Computed values

Q: What does r2SCAN give for Sr3Nb2O8 (space group R-3m)?
A: The ρ is 4.70 g/cm3, the E_hull (compound itself excluded from the hull) is 62 meV/atom and the cohesion energy is 6.29 eV per atom.